{"compound": "V2SeTe3", "space_group": "P-3m1", "system": "on the lattice of W2SeTe3", "method": "PBE+D3(BJ)", "net spin moment [μB/atom]": 0.3}
{"compound": "SrTl", "space_group": "Pm-3m", "method": "SevenNet-l3i5 (machine-learned potential)", "Voigt–Reuss–Hill shear modulus [GPa]": 8.48, "Hill-averaged Young's modulus [GPa]": 22.92, "elastic stiffness c11 [GPa]": 33.11, "elastic stiffness c12 [GPa]": 22.10, "elastic stiffness c44 [GPa]": 11.32, "VRH Poisson's ratio": 0.352}